When the reaction SiHSiH3(g) + H* → SiH2(SiH3)* (insertion in a surface bond) at a surface Si atom at a step's edge on H-covered Si(001)-2×1 with unrebonded SB steps (4.73 nm² cell) is calculated with r2SCAN+rVV10 (remark: not checked against measurements; a structure isn't fully relaxed), the ΔE_rxn from the separated reactants to the product is -2.58 eV.
When the reaction [C2H5O]* + RuCp2 → C5H5* + [C2H5O]Ru(C5H5) (RuCp2 = bis(cyclopentadienyl)ruthenium) at a full inhibitor layer of ethanol (bound by EtOH → C2H5O* + ½ H2; 5.7 per nm²) on bare (0001) face of ruthenium (1.57 nm² periodic slab model) is calculated with optB88-vdW//r2SCAN+rVV10 (remark: not checked against measurements), the energy of the separated products relative to the separated reactants is 1.57 eV.
When WO₂Cl₂_ads + BH₂_ads → WO₂Cl_ads + BH₂Cl_ads over W(110) is calculated with rev-vdW-DF2 (remark: this method puts whole depositions too far uphill; a pose with a barely broken bond is lower), the reaction energy for separately adsorbed reactants and products is 0.14 eV.
When the reaction O-H* + AlMe2(OiPr) → O-AlMe(OiPr)* + CH4 (AlMe2(OiPr) = isopropoxodimethylaluminium) on methylated amorphous SiO2 (a model of SiOCH), with 2.8 Si-CH3 and 1.4 OH per nm² (1.45 nm² cell) is calculated with HSE06-D3(BJ)//r2SCAN+rVV10 (remark: not checked against measurements; one patch of a glass that a learned potential made; the slab may have a lower form), the adsorbed-product state energy with respect to the isolated reactants is -2.50 eV, the energy of the separated products relative to the separated reactants is -2.29 eV and the desorption energy E_des of the gas-phase product is 0.20 eV.
When the reaction Si-O + H2O → Si-OH + H-O of one molecule with one Si-O bond in amorphous organosilicate dielectric (SiCOH) containing one -CH3 group per silicon atom (simulated as Si₂₂C₂₂O₃₃H₆₆) (lowest value found among bonds of this type) is calculated with r2SCAN on r2SCAN+rVV10 geometries (remark: the same calculation in r2SCAN+rVV10 missed its lab check on reaction energies; the glass is a bond-switching model), the E(product) − E(empty glass) − E(free molecule) is -0.46 eV.
We ran rev-vdW-DF2 on the CHCC* fragmentation step giving CH* + C2* on a CoSi(100) slab with an Co/Si mixed termination (remark: not checked against measurements) and found that its reaction energy for separately adsorbed reactants and products is 0.52 eV.
When the reaction CH₃CCH₂(a) → CH₂CCH₂(a) + H(a) on δ-Ni₂Si(100), Ni termination, b < a < c axis convention is calculated with r2SCAN+rVV10//rev-vdW-DF2 (remark: not checked against measurements), the reaction energy for separately adsorbed reactants and products is 0.37 eV.
When the reaction cyclo[CCHCH(O)CHCHCH]* + O* → cyclo[CCCH(O)CHCHCH]* + OH* on Rh(211) is calculated with optB88-vdW//rev-vdW-DF2 (remark: not checked against measurements), the reaction energy for separately adsorbed reactants and products is -0.49 eV.